Q: What does HSE06 hybrid DFT give for Zr2MoAu (P4/mmm) (+2.25% shear strain between [100] and [001])?
A: The electronic DOS in a window of about ±0.2 eV centered on the Fermi energy is 0.603 states/eV per atom, the Fermi-surface average of vF is 4.694 10⁵ m/s, the strain energy per atom is 0.535 meV atom⁻¹ and the τ is 0.528 GPa.

Q: What does HSE06 hybrid DFT give for Mg3 Si4 Y2 Zn1 (Fmmm)?
A: The formation energy per atom is -0.41 eV/atom.

Task: estimate the vdW-DF2 result for Cd2SePo (I-42d).
Answer: formation energy per atom -0.47 eV/atom

Q: What does PET-MAD-S 1.6+D3(BJ) (machine-learned potential) give for In4GaAl3P8 (I-4m2)?
A: The lowest optical-branch frequency at the BZ center (negative for an imaginary mode) is 54.90 cm^-1, the mean phonon thermal conductivity κph at a temperature of 300 K is 28.42 W/m·K, the lattice thermal conductivity perpendicular to the c axis at 300 K is 29.54 W/m·K, the lattice thermal conductivity κL along c at 300 K is 26.18 W/m·K and the average lattice thermal conductivity of the isotopically pure crystal at 300 K is 28.59 W/m·K.

Measurements on AgNbO3 (phase not stated) find a density of 6.8 g/cm³ (theoretical (X-ray) density).
Q: What does DFT (PBEsol) give for silver niobate (R3̄c)?
A: The calculated density is 6.939 g cm⁻³, the average nearest-neighbor distance is 2.061 angstrom, the cell length a is 5.461 angstrom, the cell parameter along the c axis is 13.83 angstrom and the average nearest-neighbor distance at the 6-coordinate Nb site is 1.991 angstrom.

Task: estimate the r2SCAN+rVV10 result for Hf3 S1 Se1 Te4 (P3m1).
Answer: lowest optical-branch frequency at the BZ center (negative for an imaginary mode) 16.64 cm^-1

Q: What does HSE06 hybrid DFT give for Al2 In1 P2 Sb1 (Cm)?
A: The formation energy per atom is -0.39 eV/atom.

Task: estimate the PET-OMat-S (machine-learned potential) result for Ta5 V1 (P4/mmm) ([110] axis strained uniaxially by -1.5%).
Answer: lowest optical-branch frequency at the BZ center (negative for an imaginary mode) 46.92 cm^-1

Q: What does DFT (PBEsol) give for YScP2 (P4/mmm)?
A: The K0 is 96 GPa.

Task: estimate the r2SCAN+D3(BJ) result for S2 Se4 Sn1 Zr2 (P3m1) (remark: without LO-TO splitting).
Answer: highest optical phonon frequency at Γ 328 cm^-1

Q: What does HSE06 hybrid DFT give for Al1 Cd1 Ti6 Zn4 (C2/m) (remark: doubtful)?
A: The excess enthalpy over a mechanical mixture of Cmmm Ti₃Zn₂Cd and Cmmm Ti₃Zn₂Al is -37.40 meV atom⁻¹.

Task: estimate the DFT (PBEsol) result for Al2 K1 Na1 Po3 Te1 (C2).
Answer: formation energy per atom -0.54 eV/atom

Q: What does HSE06 hybrid DFT give for Nb4 Ti1 (C2/m)?
A: The electronic DOS in a window of about ±0.2 eV centered on the Fermi energy is 0.973 states/eV per atom.

Q: What does DFT (PBEsol) give for Be1 Cd2 Te3 (P3m1) (+2.4% equibiaxial strain in (0001))?
A: The average volume per atom is 30.9 Å³ per atom.

Q: What does HSE06 hybrid DFT give for In1 Pt2 Ti1 (P4/mmm) (in the ScPt₂In lattice)?
A: The lowest optical-branch frequency at the BZ center (negative for an imaginary mode) is 68.14 cm^-1.

Q: What does PET-MAD-S 1.6 (machine-learned potential) give for Cs2CdGeCl6 (Fm-3m)?
A: The average volume per atom is 29.4 Å³ per atom.

Q: What does HSE06 hybrid DFT give for α-germanium telluride (+2.25% [0001]/[11̄00] shear strain)?
A: The theoretical lowest direct bandgap is 1.024 eV, the strain energy per atom is 1.400 meV atom⁻¹ and the τ is 0.687 GPa.

Task: estimate the HSEsol result for Au4 Sn1 Y1 (P6/mmm) (remark: doubtful: the k-mesh, or the interpolation on it, may be too coarse).
Answer: electronic DOS in a window of about ±0.2 eV centered on the Fermi energy 0.329 states/eV per atom

Task: estimate the DFT-LDA result for Mg1 O1 Sr3 (Pm3̄m) (remark: doubtful).
Answer: electronic DOS in a window of about ±0.2 eV centered on the Fermi energy 0.821 states/eV per atom

Task: estimate the WC result for KMg4Sb3 (R-3m) (remark: without LO-TO splitting).
Answer: highest optical phonon frequency at Γ 307 cm^-1

Q: What does DFT (PBEsol) give for Hg3 Te4 Zn1 (Pm) (remark: without LO-TO splitting)?
A: The highest optical phonon frequency at Γ is 171 cm^-1.

Task: estimate the DFT (PBEsol) result for Ga1 In3 P4 (R3̄m).
Answer: electronic DOS in a window of about ±0.2 eV centered on the Fermi energy 0.510 states/eV per atom

Q: What does r2SCAN meta-GGA give for Mg2SeTe (I-42d)?
A: The average volume per atom is 29.8 Å³ per atom.

Task: estimate the AM05 result for Ir1 Ni1 V6 (Pm3̄).
Answer: electronic DOS in a window of about ±0.2 eV centered on the Fermi energy 0.980 states/eV per atom

Task: estimate the DFT (PBEsol) result for MgPtCuIn (F-43m).
Answer: single-crystal elastic constant C44 71.60 GPa, unscreened plasma energy averaged over polarisation directions 7.788 eV, orientationally averaged ρλ figure of merit 9.173 10⁻¹⁶ Ω m² and Poisson's ratio νH in the Hill approximation 0.389

Q: What does r2SCAN+rVV10 give for TiTe2 (P63/mmc)?
A: The lowest optical-branch frequency at the BZ center (negative for an imaginary mode) is 25.91 cm^-1.

Q: What does DSH+SOC give for Mg1 Rb2 S1 Te2 Zn1 (Cm)?
A: The theoretical band-gap energy is 3.62 eV.

Task: estimate the DFT-LDA result for Ta1 Ti1 W2 (C2/m).
Answer: theoretical band-gap energy 0.00 eV

Task: estimate the DFT (PBEsol) result for Ge2 Mg3 O8 Zn1 (R3̄m) (remark: without LO-TO splitting).
Answer: highest optical phonon frequency at Γ 741 cm^-1

Q: What does TM give for Cs1 P1 Zn1 (P6₃/mmc)?
A: The average volume per atom is 27.4 Å³ per atom.

Task: estimate the WC result for KLiTe (P-6m2).
Answer: theoretical band-gap energy 2.08 eV

Task: estimate the DFT (PBEsol) result for Mg2 S3 Se2 Zn3 (Cm).
Answer: formation energy per atom -0.96 eV/atom